[r2SCAN meta-GGA] LaNi3Zn2 (P6/mmm), (10-10) surface: r2SCAN E_ads(H2S, molecular) = -1.02 eV
[r2SCAN meta-GGA] (100)-oriented CaPdHg5 surface (P4/mmm): r2SCAN E_ads(H2S, molecular) = -0.48 eV
[r2SCAN meta-GGA] potarite (PdHg) (P4/mmm), (101) surface plane: r2SCAN E_ads(H2S, molecular) = -0.36 eV
[r2SCAN meta-GGA] (100)-oriented half-Heusler CePdBi surface: r2SCAN E_ads(H2S, molecular) = -0.59 eV
[r2SCAN meta-GGA] (101)-oriented LuPd2Ge surface (Pnma): r2SCAN E_ads(H2S, molecular) = -0.93 eV
[r2SCAN meta-GGA] Pt3In2 (P63/mmc), (0001) surface: r2SCAN E_ads(H2S, molecular) = -0.30 eV
[r2SCAN meta-GGA] (001)-oriented Ca5Pd2Bi surface (I4/mcm): r2SCAN E_ads(H2S, molecular) = -0.70 eV
[r2SCAN meta-GGA] (301)-oriented FePd8 surface (I4/mmm): r2SCAN E_ads(H2S, molecular) = -0.77 eV
[r2SCAN meta-GGA] (100)-oriented half-Heusler LaPdBi surface: r2SCAN E_ads(H2S, molecular) = -0.57 eV
[r2SCAN meta-GGA] (001)-oriented ScPd5Ge surface (P4/mmm): r2SCAN E_ads(H2S, molecular) = -0.34 eV
[r2SCAN meta-GGA] (121)-oriented FePt4 surface (I4/m): r2SCAN E_ads(H2S, molecular) = -0.93 eV
[r2SCAN meta-GGA] FePd4 (I4/m), (121) surface: r2SCAN E_ads(H2S, molecular) = -0.72 eV
[r2SCAN meta-GGA] (100)-oriented NaPd3B surface (Pm-3m): r2SCAN E_ads(H2S, molecular) = -0.64 eV
[r2SCAN meta-GGA] (11-21)-oriented Y3Pt2In3 surface (P-62m): r2SCAN E_ads(H2S, molecular) = -0.67 eV
[r2SCAN meta-GGA] (11-20)-oriented NiAs-type PtSb surface: r2SCAN E_ads(H2S, molecular) = -0.28 eV
[r2SCAN meta-GGA] (001)-oriented CrPt2 surface (I4/mmm): r2SCAN E_ads(H2S, molecular) = -0.51 eV
[r2SCAN meta-GGA] (105)-oriented LuNiGe2 surface (Immm): r2SCAN E_ads(H2S, molecular) = -0.70 eV
[r2SCAN meta-GGA] (11-21)-oriented DyPdTl surface (P-62m): r2SCAN E_ads(H2S, molecular) = -0.70 eV
[r2SCAN meta-GGA] (102)-oriented Pd13Zn3 surface (I4/mmm): r2SCAN E_ads(H2S, molecular) = -0.86 eV
[r2SCAN meta-GGA] (112)-oriented DyPdIn5 surface (P4/mmm): r2SCAN E_ads(H2S, molecular) = -0.67 eV
[r2SCAN meta-GGA] (112)-oriented Pd5InAs surface (P4/mmm): r2SCAN E_ads(H2S, molecular) = -0.85 eV